First-principles data

With rVV10, we obtain for BiCu (P63/mmc) an electronic density of states near the Fermi level (within about 0.2 eV) of 0.429 states/eV per atom and an avg. Fermi velocity vF of 8.372 10⁵ m/s.

With LDA, we obtain for Ti6IrAu (Pm-3) ([001] axis strained uniaxially by +3%) an electronic density of states near the Fermi level (within about 0.2 eV) of 1.249 states/eV per atom.

Calculations on Ti2Mo3Ni (P3m1) with LAK yield an electronic density of states near the Fermi level (within about 0.2 eV) of 1.151 states/eV per atom.

Calculations on PdNiSi2 (P21/m) (+0.75% equibiaxial strain in (001)) with rSCAN yield an electronic density of states near the Fermi level (within about 0.2 eV) of 0.281 states/eV per atom.

With PBE, we obtain for Cd2OTe (P3m1) (at 2 GPa) an electronic density of states near the Fermi level (within about 0.2 eV) of 0.252 states/eV per atom.

With PBEsol, we obtain for RuW7 (Im-3m) an electronic density of states near the Fermi level (within about 0.2 eV) of 0.721 states/eV per atom.

Calculations on NiGe2 (P-3m1) with PBE yield an electronic density of states near the Fermi level (within about 0.2 eV) of 0.394 states/eV per atom.

With WC, we obtain for CoAgAl2 (P4/mmm) an electronic density of states near the Fermi level (within about 0.2 eV) of 0.333 states/eV per atom, a spin polarisation of the electronic states near the Fermi level of 7.32 % and a largest local spin magnetic moment μ_spin of 0.526 μB.

With LDA, we obtain for Si4GeSn3 (Cm) (-1.5% biaxial strain in the (001) plane) an electronic density of states near the Fermi level (within about 0.2 eV) of 0.121 states/eV per atom, a strain energy per atom of 4.272 meV/atom and a mean in-plane normal stress in the tension-positive convention of -1.902 GPa.

With revPBE, we obtain for AuScZn2 (Fm-3m) an electronic density of states near the Fermi level (within about 0.2 eV) of 0.336 states/eV per atom and an avg. Fermi velocity vF of 6.323 10⁵ m/s.

With PBEsol, we obtain for Pd2InAl3 (Fmm2) (constrained to the Cu2InAl3 lattice) an electronic density of states near the Fermi level (within about 0.2 eV) of 0.339 states/eV per atom.

Calculations on alpha-Bi with WC (remark: doubtful: the k-mesh, or the interpolation on it, may be too coarse) yield an electronic density of states near the Fermi level (within about 0.2 eV) of 0.063 states/eV per atom.